DFT results

1. In3NPAs (P3m1), Se substituting for P, 1 in 4: DFT (LDA) energy of substitution -0.54 eV
2. CdMgPI (P3m1), As at the P position, -1% biaxial strain in the (0001) plane (indexed on the ordered cell), 1 in 9: DFT (PBE) energy of substitution 0.10 eV
3. Zn4Be2S3Se3 (P1), Cl at the S position (site 1 of 3), 1 in every 9 substituted: SevenNet-l3i5+D3(BJ) (machine-learned potential) energy of substitution 0.13 eV
4. SrPd5 (P6/mmm), Zr substituting for Sr, 1 in 6: DFT (r2SCAN) energy of substitution 0.37 eV
5. B6N5P (Cm), O at the N position (site 3 of 5), 1 in every 15 substituted: MACE-MPA-0 (machine-learned potential) energy of substitution -0.92 eV
6. Al4Se3S (P3m1), Ge at the Al position (site 3 of 4), 1 in every 16 substituted: PBE+D3 (remark: doubtful: it includes the strain energy of another functional's geometry) energy of substitution 1.76 eV
7. SnSi4C5 (P3m1), Bi at the Sn position, 1 in every 4 substituted: DFT (PBEsol) energy of substitution 2.99 eV
8. SnSi4Ge5 (I-4), Al at the Si position, 1 in every 12 substituted: DFT (LDA) energy of substitution 0.36 eV
9. platinum ditelluride (P-3m1), Bi at the Te position, 1 in every 18 substituted: PBE+D3(BJ) energy of substitution 0.06 eV
10. NbTa2K3O9 (P4/mmm), F at the O position (site 2 of 4), 1 in every 36 substituted: revPBE energy of substitution -0.91 eV
11. Laves phase Bi2Cs (Fd-3m), Sn at the Bi position, 1 in every 16 substituted: DFT (PBE) (remark: doubtful: the k-mesh, or the interpolation on it, may be too coarse) energy of substitution 0.50 eV
12. Cd3Hg3Se2Te4 (P1), Au substituting for Hg (site 1 of 3), 1 in 6: WC (remark: doubtful: it includes the strain energy of another functional's geometry) energy of substitution 1.07 eV
13. Ga3InSe3S (P3m1), Cd at the In position, +2% biaxial strain in the (0001) plane (indexed on the ordered cell), 1 in 4: PBE+D3(BJ) energy of substitution 0.90 eV
14. tantalum disilicide (P3_212), As at the Si position, 1 in every 18 substituted: PW91 (remark: doubtful: it includes the strain energy of another functional's geometry) energy of substitution 0.58 eV
15. IrCaBa2O6 (Fm-3m), Sb at the Ir position, 1 in every 4 substituted: DFT (PBE) (remark: not the ground state; doubtful) energy of substitution -2.48 eV
16. Tl2SbBi (P4/mmm), Se at the Bi position, 1 in every 8 substituted: DFT (PBEsol) energy of substitution -0.12 eV